Computed values

We ran ωB97M-V//r2SCAN+rVV10 on ZrCl4 adsorbate on (2×1)-reconstructed diamond(100) terminated by one H per surface dimer atom (coverage 0.99 per nm², intact) (remark: not checked against measurements) and found that its E_slab+ads − E_slab − E_ads,free is -0.47 eV.